Simulation summary

Task: estimate the r2SCAN result for stannite InZn₂CuS₄ [I-42m, No. 121].
Answer: total magnetic moment per atom 0.00 Bohr magnetons per atom

Task: estimate the r2SCAN result for CaCu₃Ge₂V₂O₁₂ [Pn-3, No. 201].
Answer: calculated E_g 0.38 eV